PBEsol predicts that polar orthorhombic (Pca21) HfO2 with Lu on 12.5% of the cation sites and Ta on 12.5% of the cation sites (stress-free, one quasi-random Hf24Lu4Ta4O64 cell, uniform polarization reversal through the tetragonal structure) (remark: not checked against measurements) has a ferroelectric switching barrier of 66.2 meV per formula unit, an E<sub>reversed</sub> − E<sub>initial</sub> (dopants fixed in place) of -1.3 meV per formula unit and a half the switched polarization along c of 54.3 μC/cm2. rev-vdW-DF2 predicts that atomic P on the Al(111) surface (2.0 P atoms/nm², most stable site) (remark: this method missed its lab check on pure metals) has an energy change on dissociating gaseous PH<sub>3</sub> into one P adatom and 3/2 H<sub>2</sub>(g) (negative if energy is released) of -1.01 eV. r2SCAN gives an In atom (with a share of the trapped electrons; neighbours O at 2.11, 2.19, 2.22 and 2.24 Å; nearest metal In at 2.86 Å; 2.38 Å from the defect) at interstitial H (charge -1; as a hydroxyl; nearest metals Ga at 2.3 Å, In at 2.4 Å, In at 2.4 Å, Zn at 2.5 Å and Ga at 2.5 Å) in amorphous In-Ga-Zn oxide (In:Ga:Zn = 2:2:1) (remark: a learned potential made the glass; it may ionize in a larger cell; metals trap two of the electrons, and in HSE06 such forms are almost never as stable as charge +1) an increase in s-electron count within the atomic sphere relative to the same atom without the defect of 0.13. HSE06 (partly with r2SCAN force constants) + T-matrix and Boltzmann transport gives Be on the Ga site (Be<sub>Ga</sub>) in zinc-blende gallium arsenide (charge state -1, free-carrier scattering neglected, defect concentration 1 × 10²⁰ cm⁻³) (remark: the same calculation in r2SCAN missed its lab check on dopants that give free carriers) a mean rate of pure mass-difference scattering of phonons by defects at 0.5 THz of 0.0077 ns⁻¹, a mean rate of pure mass-difference scattering of phonons by defects at 1 THz of 0.13 ns⁻¹, a mean rate of pure mass-difference scattering of phonons by defects at 1.5 THz of 0.80 ns⁻¹, a mean rate of pure mass-difference scattering of phonons by defects at 2 THz of 4.3 ns⁻¹, a mean rate of pure mass-difference scattering of phonons by defects at 3 THz of 37 ns⁻¹ and a mean rate of pure mass-difference scattering of phonons by defects at 4 THz of 17 ns⁻¹. rev-vdW-DF2 predicts that Mo(s) formation from Mo(PF<sub>3</sub>)<sub>6</sub>(g) and 18 HCHO(g) with 18 CO(g), 6 PH<sub>3</sub>(g) and 18 HF(g) as by-products (remark: this method missed its lab check, putting depositions too far uphill) has an E<sub>elec</sub>(products) − E<sub>elec</sub>(reactants) of 18.92 eV, a reaction free energy at 200 °C with each gas at 1 bar of 0.75 eV, a reaction free energy at 300 °C with each gas at 1 bar of -2.62 eV and a reaction free energy at 400 °C with each gas at 1 bar of -6.00 eV. HSE06-D3(BJ)//r2SCAN+rVV10 predicts that the etch step *AlCl + *OH + HCl(g) → *AlCl-Cl + H2O(g) (HCl turning OH into H2O) on chlorinated α-Al2O3(0001), with 5.1 terminal Cl and 5.1 bridging OH per nm² (1.37 nm² cell) (remark: not checked against measurements; includes a rearrangement after desorption) has an effective barrier including desorption, defined as the largest rise from any state to a later state of 1.42 eV. HSE06 gives B on the Se site (B<sub>Se</sub>) in 2H-tungsten diselenide (P6<sub>3</sub>/mmc, #194) a transition level ε(0/1−) measured from the VBM of 0.24 eV and a transition level ε(0/1−) measured down from the CBM of 1.27 eV. r2SCAN molecular dynamics predicts that the recoil ejection of F from the surface of fluorinated monoclinic HfO2(001), with 7.6 bridging F per nm² (kick 25° from the outward normal at a random open azimuth to the F atom, which has 2 F-Hf bonds to the surface and is outermost, 1.06 nm² cell at 0 K) (remark: not checked against measurements; the fragment may still share charge with the slab where its flight was stopped) has an estimated residual outward kinetic energy of F after escape, for a recoil energy of 9.732 eV of 0.17 eV.